Calculated properties

compound & symmetry & theory & volume [Å³ per atom] \\
\hline
Al27NP26 & F-43m & B3LYP & 20 \\
Hg2Cd2ZnTe5 & Cm & r2SCAN+rVV10 & 33 \\